DFT results

We ran PBEsol on ballistically displaced Tl in GaAs subjected to −0.95% strain and found that its Frenkel energy is 4.82 eV and its defect-pair relaxation volume V_rel is -5.28 Å^3.
We ran PBEsol on ballistically displaced Ge in SiC subjected to −2.5% strain and found that its Frenkel energy is 16.2 eV.
We ran PBEsol on Cd displaced from its lattice site in GaP and found that its Frenkel energy is 4.44 eV.
We ran PBEsol on Hg knocked out of AlAs at −2.5% strain and found that its Frenkel energy is 4.00 eV.